an O vacancy in a stack of monoclinic ZrO2(010) between TiN(001) electrodes, 6.5 Å from the electrode's outer plane at interface 2, in the monoclinic ZrO2, at a site bonded to 3 Zr, 9.2×10¹³ per cm²
functional: LAK
remark: one site in one model
defect charge q for the Fermi level at that of the electrode: 0.00 e
defect-induced gain in Bader electrons of the electrode: -0.01

clean Si(100)-p(2×2) surface with asymmetric dimers, C atom (bonded to 2 O, and to Si of the surface) of intact adsorbed CO2, at a coverage of 0.85/nm²
functional: r2SCAN ΔSCF on r2SCAN+rVV10 geometries
remark: not checked against measurements; less sure, as electrons probably drifted into a level that the hole pulls down
C 1s CLS relative to C coordinated to 2 O in an isolated CO₂ molecule: -5.48 eV
C 1s final-state shift (screening part only) vs. C bonded to 2 O in CO₂(g): -4.18 eV